DFT-PBE predicts that ceria (ceric oxide) (Fm-3m, cubic) (-2% uniaxial strain parallel to [110]) has a density of 7.024 g/cm3, a mean NN distance of 2.342 Å, a min. O–1NN distance of 2.342 Å, a largest O–ligand distance in the first coordination shell of 2.388 Å and a ⟨ε⊥⟩ of 0.732 %. Experiment gives unstrained CeO2 (fluorite, Fm-3m) a density of 7.13 g/cm³.
DFT-r2SCAN predicts that orthorhombic Y3InN4 (Cmmm, orthorhombic) has a density of 6.397 g/cm3 and a mean NN distance of 2.400 Å.
DFT-PBE gives hcp lanthanum metal a density of 6.120 g/cm3, a mean NN distance of 3.740 Å, a unit cell dimension a of 3.787 Å, a c lattice constant of 6.068 Å and an average La-site bond length (12 nearest neighbors) of 3.764 Å. Experiment gives La (hexagonal, P63/mmc) a density of 6.2 g/cm³.
DFT-PBEsol gives orthorhombic GaAlB2As4 (Pmm2, orthorhombic) a density of 4.740 g/cm3, a mean NN distance of 2.268 Å, a unit cell dimension a of 3.440 Å, a b-axis length of 4.878 Å, a c lattice constant of 8.727 Å and an average first-shell bond length around the As site of 2.382 Å.
DFT-PBE predicts that monoclinic Zn2SSe (P21/m, monoclinic) has a density of 4.302 g/cm3, a mean NN distance of 2.409 Å, a unit cell dimension a of 6.695 Å, a b-axis length of 3.736 Å, a c lattice constant of 7.493 Å and a conventional unit cell angle β of 95.28 degrees.
DFT-PBE gives trigonal Sc2TaNbN4 (P3m1, trigonal) (P3m1 site ordering, fraction of unlike pairs = 20%) a density of 7.898 g/cm3 and a mean NN distance of 2.198 Å.
DFT-PBE gives CoPtGeSi (Pm) a density of 10.26 g/cm3, a mean NN distance of 2.384 Å, a unit cell dimension a of 5.367 Å, a b-axis length of 3.528 Å, a c lattice constant of 6.062 Å and a conventional unit cell angle β of 90.63 degrees.
DFT-PBE gives cubic Nb3Sb (Pm-3n, cubic) (+0.8% uniaxial strain parallel to [001]) a density of 8.974 g/cm3, a mean NN distance of 2.720 Å, a min. Nb–1NN distance of 2.633 Å, a largest Nb–ligand distance in the first coordination shell of 3.253 Å and a ⟨ε⊥⟩ of -0.190 %. In the lab, unstrained Nb3Sb (β-W, Pm-3n) shows a density of 9.126 g/cm³.